Calculated properties

Y$_{3}$Ag$_{2}$Al$_{7}$ (No. 166) / DFT-r2SCAN / computed band gap E$_{g}$: 0.0 eV
Al5CO4N (P3) / DFT-HSE06 / computed band gap E$_{g}$: 4.7 eV
Ta$_{2}$O$_{3}$(OH)$_{4}$·5H$_{2}$O (No. 5) / r2SCAN+rVV10 / computed band gap E$_{g}$: 4.3 eV
MgBe$_{3}$Se$_{4}$ (No. 38) / DFT-HSE06 / computed band gap E$_{g}$: 3.4 eV
Cs$_{2}$CaZrO$_{4}$ (No. 57), spin-restricted / r2SCAN+rVV10 / computed band gap E$_{g}$: 3.3 eV
Al2Si9C9O4 (P3m1) / DFT-HSE06 / computed band gap E$_{g}$: 1.4 eV
MgGaS$_{2}$Cl (No. 160) / DFT-HSE06 / computed band gap E$_{g}$: 2.9 eV
Na$_{2}$LiBa$_{4}$AgTe$_{4}$F$_{4}$ (No. 16) / r2SCAN+rVV10 / computed band gap E$_{g}$: 2.9 eV
Li$_{2}$PbO$_{2}$ (No. 139) / DFT-HSE06 / computed band gap E$_{g}$: 2.7 eV
Sr$_{16}$UTa$_{6}$TcO$_{24}$N$_{8}$ (No. 1) / DFT-HSE06 / computed band gap E$_{g}$: 2.5 eV
beta-TaON (P21/c) / DD-r2SCANH with spin-orbit coupling / computed band gap E$_{g}$: 3.2 eV [observed: band gap = 2.5 eV (approximate value)]
ScHf$_{5}$S$_{8}$ (No. 12) / DFT-r2SCAN / computed band gap E$_{g}$: 0.0 eV
PbZrO$_{4}$ (No. 88) / DFT-r2SCAN / computed band gap E$_{g}$: 2.0 eV
TlAg14In6Ga7O28 (P-3) / r2SCANh / computed band gap E$_{g}$: 1.5 eV
Ta$_{3}$MoNi$_{2}$ (No. 42) / DFT-r2SCAN / computed band gap E$_{g}$: 0.0 eV
MgCd2TeSe2 (Cmc21) / DFT-HSE06 / computed band gap E$_{g}$: 2.2 eV
W$_{2}$Te$_{2}$SeS (No. 14) / DFT-HSE06 / computed band gap E$_{g}$: 1.3 eV
Li$_{2}$Ag$_{4}$Be$_{3}$Ge$_{3}$S$_{12}$ (No. 7) / DFT-HSE06 / computed band gap E$_{g}$: 3.1 eV
DyPaO$_{4}$ (No. 131) / DFT-HSE06 (remark: 4f levels left out) / computed band gap E$_{g}$: 4.3 eV
Rb$_{2}$Zn$_{2}$SbAs (No. 59) / DFT-HSE06 / computed band gap E$_{g}$: 1.0 eV
Zn$_{2}$(CO$_{3}$)(OH)$_{2}$ (No. 14), start: r²SCAN / GW (G0W0 from r2SCAN) / computed band gap E$_{g}$: 6.5 eV
CsCu$_{2}$NbO$_{4}$ (No. 140) / DFT-HSE06 / computed band gap E$_{g}$: 3.6 eV
KLa$_{12}$Sn$_{2}$VO$_{24}$ (No. 146) / DFT-r2SCAN / computed band gap E$_{g}$: 0.9 eV
Be2GeTe4 (P-42c) / DFT-HSE06 / computed band gap E$_{g}$: 0.0 eV